DFT results

amorphous HfO$_{2}$ with 6.7 F atoms/nm², surface Hf atom (bonded to 3 O, 4 F and H; 2.7 Å below the adsorbate-free surface's top heavy atom) beside intact adsorbed Si2H6, at a coverage of 0.84/nm² by PBEsol ΔSCF on r2SCAN+rVV10 geometries (remark: its lab check passed, but had no case like this; one small patch, and a learned potential made the glass; the surface is metastable, as it has a lower form; its calibration, in a metal, may not carry over; less sure for a transition metal in a compound) -> Hf 4f7/2 binding energy (referenced to the vacuum level of the adsorbate-free surface, calibrated to one measured line) 22.34 eV